First-principles data

Calculations on tetragonal ordered ZnGe0.5Si0.5N2 (I-4, no. 82) (carriers: electrons) with PBEsol, with HSE06's band energies yield an acoustic-mode share of the resistance to electron transport, to the nearest 5 percent of 5 % and a DOS effective mass m*_d of electrons with HSE06 band energies of 0.28 m_e.

Calculations on orthorhombic BiSbS3 (Pnma, no. 62) with PBEsol, with HSE06's band energies yield an acoustic-mode share of the resistance to electron transport, to the nearest 5 percent of 5 %, an electron momentum relaxation time of 20 fs, an electron mobility μ_e along the most favorable axis, from full electron–phonon matrix elements of 89 cm²/(V s), an n-type Seebeck coefficient magnitude predicted by that model for 10¹⁸ carriers/cm³ of 380 uV/K, a DOS effective mass m*_d of electrons with HSE06 band energies of 0.51 m_e and a product of the electron mobility and the 3/2 power of the relative DOS effective mass of 25 cm²/(V s).

Calculations on MgSnN2 (R-3m) (carriers: electrons) with PBEsol, with HSE06's band energies yield an acoustic-mode share of the resistance to electron transport, to the nearest 5 percent of 5 % and a DOS effective mass m*_d of electrons with HSE06 band energies of 0.20 m_e.

Calculations on luzonite Ga0.75Al0.25As (P-43m, no. 215) with PBEsol, with HSE06's band energies yield an acoustic-mode share of the resistance to electron transport, to the nearest 5 percent of 10 %, an electron momentum relaxation time of 320 fs, an electron mobility μ_e along the most favorable axis, from full electron–phonon matrix elements of 5600 cm²/(V s), an n-type Seebeck coefficient magnitude predicted by that model for 10¹⁸ carriers/cm³ of 160 uV/K, a DOS effective mass m*_d of electrons with HSE06 band energies of 0.09 m_e and a product of the electron mobility and the 3/2 power of the relative DOS effective mass of 160 cm²/(V s).

Calculations on rhombohedral calcium stannate (CaSnO3) (R-3, no. 148) (carriers: electrons) with PBEsol, with HSE06's band energies yield an acoustic-mode share of the resistance to electron transport, to the nearest 5 percent of 0.00 % and a DOS effective mass m*_d of electrons with HSE06 band energies of 0.39 m_e.

Calculations on tetragonal ordered Ga0.5Al0.5Sb (P-4m2, no. 115) (carriers: electrons) with PBEsol, with HSE06's band energies yield an acoustic-mode share of the resistance to electron transport, to the nearest 5 percent of 25 % and a DOS effective mass m*_d of electrons with HSE06 band energies of 0.39 m_e.

Calculations on 3R-copper gallium oxide (carriers: electrons) with PBEsol, with HSE06's band energies yield an acoustic-mode share of the resistance to electron transport, to the nearest 5 percent of 5 % and a DOS effective mass m*_d of electrons with HSE06 band energies of 0.47 m_e.

Calculations on trigonal Be4GeO6 (P3, no. 143) (carriers: electrons) with PBEsol, with HSE06's band energies yield an acoustic-mode share of the resistance to electron transport, to the nearest 5 percent of 15 % and a DOS effective mass m*_d of electrons with HSE06 band energies of 0.54 m_e.

With PBEsol, with HSE06's band energies, we obtain for ZnIn2GeP4 (I-42m) (carriers: electrons) an acoustic-mode share of the resistance to electron transport, to the nearest 5 percent of 5 % and a DOS effective mass m*_d of electrons with HSE06 band energies of 0.19 m_e.

With PBEsol, with HSE06's band energies, we obtain for wurtzite silicon carbide (carriers: both) an acoustic-mode share of the resistance to electron transport, to the nearest 5 percent of 20 %, a DOS effective mass m*_d of electrons with HSE06 band energies of 0.56 m_e, a mobility of holes along the most favourable axis, computed using full matrix elements of 150 cm²/(V s), an in-plane hole mobility (ab plane of a tetragonal, trigonal or hexagonal crystal) of 150 cm²/(V s), a c-axis hole mobility (tetragonal, trigonal or hexagonal crystal) of 120 cm²/(V s) and a μ(m*_DOS/m_0)^(3/2) for holes of 300 cm²/(V s).

With PBEsol, with HSE06's band energies, we obtain for GaAlP2 (P-4m2) (carriers: electrons) an acoustic-mode share of the resistance to electron transport, to the nearest 5 percent of 35 %, a DOS effective mass m*_d of electrons with HSE06 band energies of 1.05 m_e and a valley factor for n-type carriers of 3.2.

With PBEsol, with HSE06's band energies, we obtain for tetragonal BeCd3Te4 (I-42m, no. 121) (carriers: electrons) an acoustic-mode share of the resistance to electron transport, to the nearest 5 percent of 0.00 % and a DOS effective mass m*_d of electrons with HSE06 band energies of 0.13 m_e.

Calculations on tetragonal Zn4SiO6 (I-4, no. 82) (carriers: electrons) with PBEsol, with HSE06's band energies yield an acoustic-mode share of the resistance to electron transport, to the nearest 5 percent of 5 % and a DOS effective mass m*_d of electrons with HSE06 band energies of 0.31 m_e.

With PBEsol, with HSE06's band energies, we obtain for cubic ordered Hg0.25Cd0.75S (P-43m, no. 215) an acoustic-mode share of the resistance to electron transport, to the nearest 5 percent of 5 %, an electron momentum relaxation time of 45 fs, an electron mobility μ_e along the most favorable axis, from full electron–phonon matrix elements of 510 cm²/(V s), an n-type Seebeck coefficient magnitude predicted by that model for 10¹⁸ carriers/cm³ of 220 uV/K, a DOS effective mass m*_d of electrons with HSE06 band energies of 0.15 m_e and a product of the electron mobility and the 3/2 power of the relative DOS effective mass of 29 cm²/(V s).

Calculations on tetragonal AlMg2CuSe4 (I-42m, no. 121) with PBEsol, with HSE06's band energies yield an acoustic-mode share of the resistance to electron transport, to the nearest 5 percent of 5 %, an electron momentum relaxation time of 59 fs, an electron mobility μ_e along the most favorable axis, from full electron–phonon matrix elements of 550 cm²/(V s), an n-type Seebeck coefficient magnitude predicted by that model for 10¹⁸ carriers/cm³ of 240 uV/K, a DOS effective mass m*_d of electrons with HSE06 band energies of 0.19 m_e and a μ_n in the basal plane of a hexagonal, trigonal or tetragonal structure of 520 cm²/(V s).

With PBEsol, with HSE06's band energies, we obtain for trigonal Bi2BaO6 (P-31m, no. 162) an acoustic-mode share of the resistance to electron transport, to the nearest 5 percent of 0.00 %, an electron momentum relaxation time of 14 fs, an electron mobility μ_e along the most favorable axis, from full electron–phonon matrix elements of 58 cm²/(V s), an n-type Seebeck coefficient magnitude predicted by that model for 10¹⁸ carriers/cm³ of 360 uV/K, a DOS effective mass m*_d of electrons with HSE06 band energies of 0.47 m_e and a μ_n in the basal plane of a hexagonal, trigonal or tetragonal structure of 58 cm²/(V s).

Calculations on BeSnP2 (I-42d) (carriers: electrons) with PBEsol, with HSE06's band energies yield an acoustic-mode share of the resistance to electron transport, to the nearest 5 percent of 10 % and a DOS effective mass m*_d of electrons with HSE06 band energies of 0.89 m_e.

Calculations on ZnBeS2 (I-42d) (carriers: both) with PBEsol, with HSE06's band energies yield an acoustic-mode share of the resistance to electron transport, to the nearest 5 percent of 10 %, a DOS effective mass m*_d of electrons with HSE06 band energies of 0.41 m_e, a mobility of holes along the most favourable axis, computed using full matrix elements of 59 cm²/(V s), an in-plane hole mobility (ab plane of a tetragonal, trigonal or hexagonal crystal) of 56 cm²/(V s), a c-axis hole mobility (tetragonal, trigonal or hexagonal crystal) of 59 cm²/(V s) and a μ(m*_DOS/m_0)^(3/2) for holes of 74 cm²/(V s).